Simulation summary

We ran r²SCAN on neutral sulfur on the tellurium site in monoclinic In$_2$STe$_2$ (space group Cm) (35-atom cell) and found that its computed widest gap in the density of states around E$_F$ is 1.481 eV and its computed energy gap between occupied and unoccupied states is 1.481 eV.
We ran LDA on neutral interstitial aluminum in monoclinic Ga$_3$Al$_3$P$_4$As$_2$ (space group Pm) (24-atom cell) and found that its computed widest gap in the density of states around E$_F$ is 0.462 eV and its computed energy gap between occupied and unoccupied states is 0.000 eV.